First-principles data

single Fe atom on suspended 1H-MoS<sub>2</sub> monolayer with a 21.8° 5-7 tilt grain boundary having Mo-Mo bonds was studied in HSE06+rVV10 on r2SCAN+rVV10 geometries (remark: not checked against measurements; leaving the opening costs more), where its through-sheet diffusion barrier from where the atom lands equals 0.91 eV.

the reaction MoO2I2(g) + 3 CH3OH(g) → Mo(s) + 3 HCHO(g) + 2 H2O(g) + 2 HI(g) was studied in rev-vdW-DF2 (remark: this method missed its lab check, putting depositions too far uphill), where its ΔE<sub>el</sub> for the reaction equals 4.07 eV, its Gibbs free energy change at 200 °C for gaseous reactants and products each at 1 bar equals 1.65 eV, its Gibbs free energy change at 300 °C for gaseous reactants and products each at 1 bar equals 1.26 eV and its Gibbs free energy change at 400 °C for gaseous reactants and products each at 1 bar equals 0.86 eV.

Within LAK on r2SCAN geometries, an H atom (neighbours Ga at 1.56 Å (which has 3 O), Ga at 1.91 Å (3 O); nearest O at 2.48 and 2.50 Å; H at 2.08 Å) at an O vacancy holding two H (charge 0; as two H on metals; the missing O was bonded to 2 In and 2 Ga; nearest metals Ga at 1.7 Å, Ga at 2.2 Å, In at 2.4 Å, In at 2.4 Å and Zn at 3.6 Å) in amorphous In-Ga-Zn oxide (In:Ga:Zn = 4:2:3) (remark: such values missed their lab check, which had only other elements; a learned potential made the glass) is found to have a ²H quadrupole coupling constant C_Q of 0.087 MHz and a quadrupole asymmetry parameter η of 0.19.

CO adlayer on the Ni/Si-terminated NiSi(111) surface (1.16 nm² cell) was studied in optB88-vdW//rev-vdW-DF2 (remark: not checked against measurements; a forced packing, past saturation), where its mean adsorption energy (per adsorbate, negative for favorable adsorption) at a surface density of 11.2 nm⁻² equals -0.73 eV.

fcc Ir(100) surface with one Si adatom per surface cell (118 Å² surface cell) was studied in r2SCAN + Boltzmann transport (remark: this method missed its lab check), where its 1 - p (0 for a specular surface) equals 0.419, its one surface's contribution to (ρ − ρ<sub>0</sub>)d in a thick film equals 3.11 μΩ cm nm, its per-defect diffuse scattering cross section equals 18.0 Å² and its ρt (defective) − ρt (clean), scaled to an areal defect density of 1 nm⁻² equals 1.33 μΩ cm nm.

an isolated neutral Li–Ba atom pair (lowest electronic state found) was studied in scalar-relativistic r2SCAN, where its highest occupied molecular orbital (HOMO) energy at r = 0.1 Å equals -2.08 eV, its highest occupied molecular orbital (HOMO) energy at r = 0.125 Å equals -2.00 eV, its highest occupied molecular orbital (HOMO) energy at r = 0.15 Å equals -2.47 eV, its highest occupied molecular orbital (HOMO) energy at r = 0.2 Å equals -2.57 eV, its highest occupied molecular orbital (HOMO) energy at r = 0.25 Å equals -2.57 eV and its highest occupied molecular orbital (HOMO) energy at r = 0.3 Å equals -2.63 eV.

The reaction Sc* + 3 F* + 3 H(Me2amd)(g) → Sc vacancy + Sc(Me2amd)3(g) + 3 HF(g) (Me2amd = N,N'-dimethylacetamidinate) at a top Sc atom (originally bonded to 5 F) on ScF<sub>3</sub>(100), fivefold site (1.62 nm² cell) was studied in ωB97M-V//r2SCAN+rVV10 (remark: r2SCAN+rVV10 missed its lab check on which materials etch; the vacancy's form may be peculiar to r2SCAN+rVV10), where its overall reaction energy per removed atom equals 6.43 eV.

H<sub>2</sub>O<sub>2</sub> on bare TiN(111) (Ti termination) (coverage 1.08 per nm², reacted: split into 2 × OH (on Ti), 1 O-O bond opened) was studied in r2SCAN+rVV10 (remark: the slab's magnetism is unchecked; the slab's magnetism is probably much exaggerated), where its shortest bond length between an O atom of the adsorbate and an Ti atom of the surface equals 2.11 angstrom.

Within harmonic transition-state theory on r2SCAN+rVV10//rev-vdW-DF2, the reaction SiN* → N* + Si* on Si-terminated tetragonal WSi2(112) (remark: the same calculation in rev-vdW-DF2 missed its lab check on barriers; the saddle has no imaginary mode on a rigid slab) is found to have a common logarithm of the rate constant of the back reaction in s⁻¹ per site, at 300 °C and unit coverages of 8.0.

Within transition-state theory on rev-vdW-DF2//r2SCAN+rVV10 (no better than guessing on published processes), the initial uptake of (diisopropylamino)silane after the inhibitor (dimethylamino)trimethylsilane (100 Pa; a full layer wherever it stays) on bare Ru(0001) versus amorphous Si3N4 with 4.3 NH2 and 4.3 NH per nm² (precursor at 10 Pa) (remark: this method missed its lab check on sticking probabilities; first steps on ideal surfaces, not a film's selectivity; one patch of a glass that a learned potential made; the slab has a lower form; this approach missed its lab check on selectivity; uptake on Ru(0001) may be too high; uptake on Si3N4 may be too low) is found to have a log10 of the ratio of the uptake rate on Ru(0001) to that on Si<sub>3</sub>N<sub>4</sub> at 150 °C of 13.3, a log10 of the ratio of the uptake rate on Ru(0001) to that on Si<sub>3</sub>N<sub>4</sub> at 250 °C of 12.0 and a log10 of the ratio of the uptake rate on Ru(0001) to that on Si<sub>3</sub>N<sub>4</sub> at 350 °C of 11.1.

the Σ37 (743)[-111] symmetric tilt grain boundary in bcc Nb was studied in DFT (r2SCAN) (remark: may depend on the cell's size), where its largest interstitial site radius, taken to the nearest atomic centre rather than the atom's surface equals 2.01 angstrom.

Within optB88-vdW//rev-vdW-DF2, the Si-terminated C49-TiSi<sub>2</sub>(021) slab (cell edges a < c < b) with adsorbed HF (remark: the same calculation in rev-vdW-DF2 missed its lab check) is found to have a chemisorption or physisorption energy (negative if bound) of -0.27 eV.

Within ωB97X-D3(BJ), gaseous SbBr2(NH2)⁺ (doublet, cation of: amidodibromoantimony) is found to have a ZPE of 0.739 eV, a lowest harmonic vibrational wavenumber of 76 cm^-1 and a highest harmonic vibrational frequency of 3614 cm^-1.

The reaction Si-N + H2 → Si-H + H-N of one molecule with one Si-N bond in amorphous SiOCN with 11% H (modelled as Si40O40N18C10H14) (at one 1.77 Å bond picked as typical, with the attacked Si bonded to 1 O, 2 N and 1 C, and the leaving N to 3 Si at angles of 107° and 122° to the bond) was studied in PBE0-D3(BJ) on r2SCAN+rVV10 geometries (remark: not checked against measurements; the glass is a bond-switching model), where its energy of the pre-reaction complex relative to the gas-phase molecule and the bare glass equals 1.22 eV.

monoclinic HfO<sub>2</sub> of space group P21/c doped with Al (6.25% of cation sites) and Ce (3.12% of cation sites), compensated by vacancies on 1.56% of O sites (stress-free, one quasi-random Hf29Al2CeO63 cell) was studied in HSE06 on r2SCAN+rVV10 geometries (remark: not checked against measurements), where its calculated E<sub>g</sub> (counting any defect levels) equals 3.93 eV.

Within ωB97X-D3(BJ), the transition state for the gas-phase silylation reaction SiCl(CH<sub>3</sub>)<sub>3</sub> + SiH<sub>4</sub> → CH<sub>3</sub>SiCl(CH<sub>3</sub>)SiH<sub>3</sub> + CH<sub>4</sub> (singlet path) is found to have a bond-breaking Si···C distance of 2.16 angstrom, a Mayer bond order (MBO) of the Si–C bond being broken of 0.64, a bond-breaking H···Si distance of 1.79 angstrom, a Mayer bond order (MBO) of the H–Si bond being broken of 0.34, a Si···Si distance (forming bond) of 2.58 angstrom and a MBO(Si–Si) for the bond being formed of 0.51.

An O atom (bonded to 2 In and 2 Ga; to 1 In and 2 Ga without the defect; 2.99 Å from the defect) at an O vacancy (charge 0; the missing O was bonded to 1 In and 2 Ga; nearest metals Ga at 1.4 Å, Ga at 2.0 Å, In at 2.1 Å, Ga at 3.4 Å and Ga at 3.4 Å) in amorphous InGaO_x (In/Ga = 1/2) was studied in LAK on r2SCAN geometries (remark: such values missed their lab check; a learned potential made the glass), where its ¹⁷O quadrupole coupling constant (C_Q) equals 2.94 MHz.

A tantalum dopant on an indium site (Ta<sub>In</sub>) in GaInZnO<sub>4</sub> in R3m (ordered model, charge +2) was studied in DFT (PBEsol) (remark: its small supercell probably lowers the symmetry), where its Ta–O distance to the 3 nearest O neighbors equals 1.99 angstrom, its k<sub>stretch</sub>(Ta–O) for the 3 nearest O atoms equals 7.9 eV/Å², its d(Ta–O) for the 4th–5th nearest O atoms equals 2.04 angstrom, its radial spring constant between tantalum and the 4th to 5th closest oxygen atoms equals 4.8 eV/Å², its 6th shortest Ta–O interatomic distance equals 2.06 angstrom and its Ta–O stretching force constant for the 6th nearest O atom equals 3.9 eV/Å².

Within DFT (r2SCAN), Cr on In's site in bixbyite In2O3 in Ia-3 (on the In site with 6 O neighbours at a mean 2.18 Å, net spin 2 μB at charge +1 and 3 μB at charge 0, in a metastable form at charge +1) (remark: the host also self-traps holes; from an extrapolated curve; such barriers missed their lab check, and real ones can be far lower) is found to have a classical hole-capture energy barrier from the crossing of the configuration-coordinate curves, initial charge 0 of 0.00 eV and a Marcus barrier for hole capture in charge state 0 of 0.00 eV.

Within transition-state theory on ωB97M-V//r2SCAN+rVV10, the reaction Ru(CO)3(tmm·H)* + H2 → RuH(CO)3* + tmm·H2 on β-Si3N4(0001) with 6.0 OH and 6.0 NH per nm², carrying the product of O-H* + Ru(tmm)(CO)3 → O-Ru(CO)3(tmm·H)* (1.50 nm² cell, gas at 10 Pa) (remark: not checked against measurements; the slab has a lower form; with estimated vibrations) is found to have a log10 of the forward rate constant from the adsorbed state (s⁻¹) at 250 °C of -3.0.

polar orthorhombic (Pca21) Hf0.5Zr0.5O2 with Mg on 6.25% of the cation sites and compensating vacancies on 3.12% of the O sites ((111) film at 0% biaxial strain, one quasi-random Hf15Zr15Mg2O62 cell, single domain, axis 1 the long one and 3 along the polarization as counted from fluorite) was studied in r2SCAN+rVV10, where its e33^clamped-ion equals 0.54 C/m2, its piezoelectric tensor component e33, internal-displacement contribution equals -1.45 C/m2 and its elastic constant C33 without internal-strain relaxation equals 439 GPa.

A boron dopant on a silicon site (B<sub>Si</sub>) in 3C-SiC in F-43m (3C polytype, charge 0, spin 1/2, about C3v symmetry, nucleus: Si with 4 C at 1.89 Å, 4.65 Å from the atom with the most spin, mean of 3 alike) was studied in PBEsol on HSE06 geometries, where its N↑ − N↓ in the atom's Voronoi cell equals 0.005 electrons.

Within r2SCAN+rVV10, a surface W atom (bonded to 10 W, and to O of the adsorbate; 0.3 Å above the adsorbate-free surface's top heavy atom) beside reacted Si(OEt)4 (split into C6H15O3Si (on W) and C2H5O (on W)) on bare W(110) (coverage 0.88 per nm²) (remark: other products may be lower) is found to have a shortest W–W bond length of 2.73 angstrom, a max. W-W bond distance of 3.32 angstrom and a r(W_surf–O_ads) of 1.87 angstrom.

Within hybrid DFT (HSE06), a beryllium dopant on an aluminum site (Be<sub>Al</sub>) in alpha-Al<sub>2</sub>O<sub>3</sub> (in its lowest form at each charge) (remark: the supercell may bias an open shell's anisotropy; not checked against measurements) is found to have an algebraically smallest eigenvalue of P<sub>ij</sub>, the elastic dipole tensor, in the 0 charge state (positive if the crystal expands) of -2.7 eV, a P<sub>2</sub> (q = 0), elastic dipole tensor eigenvalue with P<sub>1</sub> ≤ P<sub>2</sub> ≤ P<sub>3</sub> (positive for expansion) of -1.0 eV and an elastic dipole tensor, max. principal value (q = 0, > 0 for expansion) of 5.4 eV.